Crystal & Symmetry & System & Method & Remark & Result & observed \\
\hline
strontium dioxide (SrO$_{2}$) & C2/c & sheared by +2.25% between the [010] and [001] axes & MS-B86bl & - & calculated min. direct gap 3.991 eV & - \\
Na$_{4}$Ba$_{2}$SrCaBi$_{4}$ & C2/m & - & r2SCAN+SOC & doubtful: the gap is so narrow that the bands may be crossed or inverted & calculated min. direct gap 0.215 eV & - \\
ZnGe$_{2}$O$_{5}$ & P$\bar{1}$ & - & HSE06 hybrid DFT & - & calculated min. direct gap 4.183 eV & - \\
CsRb$_{2}$TcO$_{4}$ & I$\bar{4}$ & - & HSE06 hybrid DFT & - & calculated min. direct gap 2.603 eV & - \\
Li3AgH4Se4 & P2 & - & MS2 & - & calculated min. direct gap 2.656 eV & - \\
InAlPAs & R3m & - & HSE06 hybrid DFT & - & calculated min. direct gap 1.406 eV & - \\
Be$_{3}$ZnS$_{2}$Te$_{2}$ & P3m1 & - & GW (G0W0 from HSE06) & - & calculated min. direct gap 2.188 eV & - \\
Hf$_{3}$SSe$_{3}$Te$_{2}$ & Cm & +1.6% biaxial strain parallel to (100) & r2SCAN+rVV10 & - & calculated min. direct gap 0.577 eV & - \\
Pb$_{2}$MgGeS$_{4}$ & Pmm2 & - & HSE06 hybrid DFT & - & calculated min. direct gap 0.504 eV & - \\
CoAsO4 & P2/m & - & GGA-PBEsol & - & calculated min. direct gap 1.110 eV & - \\
GaInPAs & Pmm2 & at 2 GPa & QSGW & - & calculated min. direct gap 1.639 eV & - \\
Rb4CdAs2 & R-3m & on the lattice of K4CdAs2 & GW (G0W0 from HSE06) & - & calculated min. direct gap 2.015 eV & - \\
HfTiSSe$_{2}$Te & Pm & sheared by +4.5% between the [001] and [010] axes & HSE06+D3(BJ) & doubtful: the cells may differ in a second way, such as a distortion that only some of them made, so their differences needn't come from the stated change & calculated min. direct gap 0.829 eV & - \\
half-Heusler TiPtGe & - & +2.4% biaxial strain parallel to (110) & HSE06 hybrid DFT & - & calculated min. direct gap 2.318 eV; hole effective mass (harmonic mean over directions) 0.574 m_0; ΔE vs. the undeformed cell 17.71 meV per atom; half-trace of the in-plane stress tensor (compression negative) 6.542 GPa & - \\
diindium trisulfide (In$_{2}$S$_{3}$) & R$\bar{3}$m & - & LDA (VWN) & - & calculated min. direct gap 0.865 eV & In2S3 (β, I41/amd): smallest direct gap = 2.03 eV (300 K, optical) \\
Zn5CdSiO8 & Immm & - & HSE06 hybrid DFT & - & calculated min. direct gap 2.432 eV; optical transition energy (median) 10.62 eV & - \\
HfTiZr$_{2}$O$_{8}$ & C2 & - & DD-r2SCANH & - & calculated min. direct gap 5.494 eV & - \\
Rb2LaBiS4 & P2/m & at 1 GPa & HSE06 hybrid DFT & - & calculated min. direct gap 2.935 eV; hole effective mass (harmonic mean over directions) 0.654 m_0 & - \\
CuBiSeTe & R$\bar{3}$m & - & r2SCAN+D3(BJ) & - & calculated min. direct gap 0.613 eV & - \\
Ga7AlTeSe7 & P3m1 & - & evGW0@PBEsol & - & calculated min. direct gap 1.668 eV & - \\
RuIn$_{3}$ & P4$_{2}$/mnm & +1% biaxial strain parallel to (110) & HSE06 hybrid DFT & - & calculated min. direct gap 1.023 eV; ΔE vs. the undeformed cell 2.084 meV per atom; half-trace of the in-plane stress tensor (compression negative) 1.792 GPa & - \\
C$_{2}$H$_{12}$Ga$_{2}$N$_{2}$ & P2$_{1}$/c & at 4 GPa & DSH & - & calculated min. direct gap 7.227 eV & - \\
K$_{2}$PdBr$_{3}$Cl & Amm2 & - & DD-r2SCANH & - & calculated min. direct gap 4.372 eV; optical transition energy (median) 12.04 eV & - \\
ZnLi$_{2}$SiTe$_{4}$ & I$\bar{4}$2m & - & r2SCANh & - & calculated min. direct gap 1.814 eV & - \\